* hydroxylated monoclinic HfO2(-111), with 2.3 terminal OH and 2.3 bridging OH per nm², Cl atom (bonded to Al) of intact adsorbed AlCl3, coverage 0.76 per nm²: HSE06 ΔSCF on r2SCAN+rVV10 geometries (remark: its lab check passed, but had no case like this) binding energy Eb of the chlorine 2p3/2 level with respect to the vacuum level of the surface without adsorbates (calibrated to one measured line) 202.92 eV
* clean C54-TiSi2(001), Cl atom (bonded to Si; Cl-Si 2.05 Å; one of 2 alike) of intact adsorbed Si2Cl6, areal coverage of 0.64 per square nanometer: r2SCAN ΔSCF on r2SCAN+rVV10 geometries (remark: its lab check passed, but had no case like this; the thin slab distorts; the surface is metastable, as it has a lower form; partly dissociated, with a bond stretched by over 18%; at best metastable, as a reacted form is lower; a bond of the surface opens; a charge-transfer final state, so the main line may lie higher) Cl 2p3/2 BE (vs. EF, one-point calibration to experiment) 199.92 eV
* bare, unpassivated (110) RuAl, Cl atom (bonded to B) of intact adsorbed BCl3, areal coverage of 1.00 per square nanometer: PBEsol ΔSCF on r2SCAN+rVV10 geometries (remark: its lab check passed, but had no case like this; at best metastable, as a reacted form is lower; a charge-transfer final state, so the main line may lie higher) Cl 2p3/2 BE (vs. EF, one-point calibration to experiment) 200.62 eV
* α-cristobalite SiO2(101) with 4.9 single silanols per nm², Cl atom (in Cl3HOW; bonded to W; accepting an H bond from O) of the adsorbed product of the step O-WCl4* + H2O → O-WCl3(OH)* + HCl (earlier: WCl5 binds at O-H and loses Cl as HCl), coverage 0.61 per nm²: r2SCAN ΔSCF on r2SCAN+rVV10 geometries (remark: its lab check passed, but had no case like this; the product may have lower forms) binding energy Eb of the chlorine 2p3/2 level with respect to the vacuum level of the surface without adsorbates (calibrated to one measured line) 204.38 eV
* H-capped Si(111) with H bonded 1:1 to the top-layer Si atoms, Cl atom (in ClMoO2; bonded to Mo) of the adsorbed product of the step Si-H* + MoO2Cl2 → Si-MoO2Cl* + HCl, areal coverage of 0.87 per square nanometer: PBEsol ΔSCF on r2SCAN+rVV10 geometries (remark: its lab check passed, but had no case like this; the product may have lower forms; less sure, as electrons probably drifted into a level that the hole pulls down) binding energy Eb of the chlorine 2p3/2 level with respect to the vacuum level of the surface without adsorbates (calibrated to one measured line) 204.11 eV
* amorphous Al2O3 surface with OH at an areal density of 7.2 nm⁻², Cl atom (bonded to Al; accepting an H bond from O; one of 2 alike) of intact adsorbed AlMeCl2, areal coverage of 0.90 per square nanometer: HSE06 ΔSCF on r2SCAN+rVV10 geometries (remark: its lab check passed, but had no case like this; one small patch, and a learned potential made the glass; the surface is metastable, as it has a lower form) binding energy Eb of the chlorine 2p3/2 level with respect to the vacuum level of the surface without adsorbates (calibrated to one measured line) 204.34 eV
* Ru(0001) surface with a 1/4 ML p(2×2) oxygen adlayer in hcp hollow sites, Cl atom (bonded to Ru of the surface; one of 3 alike) of reacted SnCl4 (split into Cl3Sn (on O and Ru) and Cl (on Ru)), areal coverage of 0.99 per square nanometer: RPBE ΔSCF on r2SCAN+rVV10 geometries (remark: its lab check passed, but had no case like this; other products may be lower) Cl 2p3/2 BE (vs. EF, one-point calibration to experiment) 198.00 eV
* Si0.5Ge0.5(100)-(2×1), with one H on each dimer atom, Cl atom (bonded to Ge of the surface) of reacted Cl2 (split into Cl (on Ge) and Cl (on Si)), coverage 0.82 per nm²: r2SCAN ΔSCF on r2SCAN+rVV10 geometries (remark: one random arrangement of the alloy; other products may be lower) binding energy Eb of the chlorine 2p3/2 level with respect to the vacuum level of the surface without adsorbates (calibrated to one measured line) 203.26 eV
* amorphous InGaZnO4 surface with OH at an areal density of 6.9 nm⁻², Cl atom (bonded to Si, and to In of the surface) of intact adsorbed Si2Cl6, areal coverage of 0.86 per square nanometer: PBEsol ΔSCF on r2SCAN+rVV10 geometries (remark: its lab check passed, but had no case like this; one small patch, and a learned potential made the glass; the surface is metastable, as it has a lower form; at best metastable, as a reacted form is lower; a bond of the surface opens) binding energy Eb of the chlorine 2p3/2 level with respect to the vacuum level of the surface without adsorbates (calibrated to one measured line) 204.54 eV
* clean Mo(110) surface, Cl atom (bonded to 3 Mo of the surface) of reacted SiMe3Cl (split into C3H9Si (on Mo) and Cl (on Mo)), areal coverage of 0.89 per square nanometer: r2SCAN ΔSCF on r2SCAN+rVV10 geometries (remark: its lab check passed, but had no case like this; other products may be lower) Cl 2p3/2 BE (vs. EF, one-point calibration to experiment) 199.43 eV
* clean Cu(111) surface, Cl atom (bonded to 3 Cu of the surface) of the adsorbed product of the step MoO2Cl2 → MoO2Cl* + Cl*, areal coverage of 1.14 per square nanometer: RPBE ΔSCF on r2SCAN+rVV10 geometries (remark: its lab check passed, but had no case like this; the product may have lower forms) Cl 2p3/2 BE (vs. EF, one-point calibration to experiment) 198.37 eV
* 0.25 ML O(fcc)/Ir(111)-(2×2), Cl atom (bonded to Hf; one of 2 alike) of intact adsorbed HfCl4, areal coverage of 0.98 per square nanometer: RPBE ΔSCF on r2SCAN+rVV10 geometries (remark: its lab check passed, but had no case like this) Cl 2p3/2 BE (vs. EF, one-point calibration to experiment) 198.05 eV
* bare, unpassivated (110) GaAs, Cl atom (in ClMoO2; bonded to Mo) of the adsorbed product of the step MoO2Cl2 → MoO2Cl* + Cl*, areal coverage of 0.74 per square nanometer: r2SCAN ΔSCF on r2SCAN+rVV10 geometries (remark: its lab check passed, but had no case like this; the product may have lower forms; less sure, as electrons probably drifted into a level that the hole pulls down) binding energy Eb of the chlorine 2p3/2 level with respect to the vacuum level of the surface without adsorbates (calibrated to one measured line) 204.28 eV
* bare, unpassivated (10-10) AlN, Cl atom (bonded to Al of the surface) of reacted SiMe3Cl (split into C3H9Si (on Al and N) and Cl (on Al)), areal coverage of 1.08 per square nanometer: PBEsol ΔSCF on r2SCAN+rVV10 geometries (remark: its lab check passed, but had no case like this; other products may be lower) binding energy Eb of the chlorine 2p3/2 level with respect to the vacuum level of the surface without adsorbates (calibrated to one measured line) 203.54 eV
* bare Pnma-NiSi(010) (shortest cell edge along b), Cl atom (in Cl3Si; bonded to Si, and to Ni of the surface) of reacted SiCl4 (split into Cl3Si (on Ni and Si) and Cl (on Si)), areal coverage of 0.89 per square nanometer: PBEsol ΔSCF on r2SCAN+rVV10 geometries (remark: its lab check passed, but had no case like this; the thin slab distorts; the surface is metastable, as it has a lower form; other products may be lower) Cl 2p3/2 BE (vs. EF, one-point calibration to experiment) 199.51 eV
* bare InP(110), Cl atom (bonded to Hf; one of 2 alike) of intact adsorbed HfCl4, coverage 0.68 per nm²: HSE06 ΔSCF on r2SCAN+rVV10 geometries (remark: its lab check passed, but had no case like this) binding energy Eb of the chlorine 2p3/2 level with respect to the vacuum level of the surface without adsorbates (calibrated to one measured line) 203.62 eV
* β-Si3N4(0001) surface with 6.0 NH2 and 6.0 NH groups per nm², Cl atom (bonded to B; accepting an H bond from N; one of 3 alike) of intact adsorbed BCl3, areal coverage of 0.67 per square nanometer: PBEsol ΔSCF on r2SCAN+rVV10 geometries (remark: its lab check passed, but had no case like this) binding energy Eb of the chlorine 2p3/2 level with respect to the vacuum level of the surface without adsorbates (calibrated to one measured line) 203.14 eV
* bare, unpassivated (110) NiAl, Cl atom (bonded to Si; one of 2 alike) of intact adsorbed SiH2Cl2, areal coverage of 1.08 per square nanometer: RPBE ΔSCF on r2SCAN+rVV10 geometries (remark: its lab check passed, but had no case like this; partly dissociated, with a bond stretched by over 18%) Cl 2p3/2 BE (vs. EF, one-point calibration to experiment) 199.20 eV